Calculated properties

Zr4SnC2Sb (space group Amm2)
functional: GGA-PBEsol
volume per atom: 17.6 Å³/atom

Pd2CoCuIn8 (space group I4/mmm)
functional: HSE
volume per atom: 21.0 Å³/atom

Sc3Hf2NbN6 (space group C2/m)
functional: SevenNet-l3i5 (machine-learned potential)
volume per atom: 11.4 Å³/atom

ZrRu2Ge2 (space group I4/mmm)
functional: HISS
volume per atom: 16.2 Å³/atom

Be2Ge2PSbAs2 (space group C2)
functional: GGA-PBEsol
volume per atom: 20.2 Å³/atom

SrMgSi (space group Pnma)
functional: CHGNet 0.3.0+D3(BJ) (machine-learned potential)
volume per atom: 24.1 Å³/atom

CaAl2Se2Te2 (space group Cccm)
functional: DFT-LDA
volume per atom: 26.7 Å³/atom

LaPt3Al2 (space group Cmcm)
functional: r²SCAN
volume per atom: 18.9 Å³/atom

Co2NiAu6Ga6 (space group R3)
functional: r²SCAN
volume per atom: 16.5 Å³/atom

Ca2Bi2O7 (space group Imma)
functional: GGA-PBEsol
volume per atom: 14.1 Å³/atom

YScTe4 (space group C2/c)
functional: r²SCAN
volume per atom: 29.7 Å³/atom

Mg3Ga (space group R-3m)
functional: PET-OMAD-S (machine-learned potential)
volume per atom: 20.0 Å³/atom

Ta2W2Mo (space group R-3m)
functional: r2SCAN+SOC
volume per atom: 16.5 Å³/atom

AlGa3Sn4Te4 (space group Pm)
functional: HSE06+D3(BJ)
volume per atom: 30.8 Å³/atom

InAl2GaP3Sb (space group Pm)
functional: GGA-PBEsol
volume per atom: 23.6 Å³/atom

Pd5Ni (space group P4/mmm)
functional: PET-OMat-S (machine-learned potential)
volume per atom: 14.6 Å³/atom

RuFeSi (space group Cmcm)
functional: SevenNet-l3i5 (machine-learned potential)
volume per atom: 12.4 Å³/atom

SnGeC3Si7 (space group Cm)
functional: GGA-PBEsol
volume per atom: 15.1 Å³/atom

V5CoPt4 (space group P4/mmm)
functional: r²SCAN
volume per atom: 13.5 Å³/atom

YPdAs (space group Pnma)
functional: r²SCAN
volume per atom: 19.2 Å³/atom

CuAlSeS (space group Cc)
functional: GGA-PBEsol
volume per atom: 19.6 Å³/atom

Sc3BiSe6 (space group P2_1/m)
functional: r²SCAN
volume per atom: 24.2 Å³/atom

Cs2CdAsH (space group P2_1/m)
functional: PET-OMat-S+D3(BJ) (machine-learned potential)
volume per atom: 34.0 Å³/atom

Ga6AlInAs7Sb (space group Cm)
functional: GGA-PBEsol
volume per atom: 24.2 Å³/atom

TiIrO4 (space group I4_1md)
functional: SevenNet-0 (machine-learned potential)
volume per atom: 11.0 Å³/atom

Ru5RhPt2 (space group P3m1)
functional: GGA-PBEsol
volume per atom: 13.8 Å³/atom

Y6GaSb2 (space group P-62m)
functional: PET-OMat-S (machine-learned potential)
volume per atom: 27.9 Å³/atom

Ta4Pt (space group I4/m)
functional: r²SCAN
volume per atom: 17.4 Å³/atom

NaCu4Se4 (space group P-3m1)
functional: PET-OMat-S (machine-learned potential)
volume per atom: 19.8 Å³/atom

PdGeSe (space group Pca2_1)
functional: PET-OMat-S (machine-learned potential)
volume per atom: 19.2 Å³/atom

Co2ZnGe (space group P4/mmm)
functional: r²SCAN
volume per atom: 11.5 Å³/atom

Y2RhSn (space group P21/m)
functional: r²SCAN
volume per atom: 24.9 Å³/atom